- B4 zinc(II) oxide, N$_\text{O}$–N$_\text{O}$ pair, in its lowest form at each charge: r²SCAN (remark: the pair may not be bound; not checked against measurements) lowest principal value of the elastic dipole (positive if it expands the crystal) (charge -2, Fermi level at the valence band top) 0.3 eV, middle principal value of the elastic dipole (positive if it expands the crystal) (charge -2, Fermi level at the valence band top) 1.1 eV, highest principal value of the elastic dipole (positive if it expands the crystal) (charge -2, Fermi level at the valence band top) 1.8 eV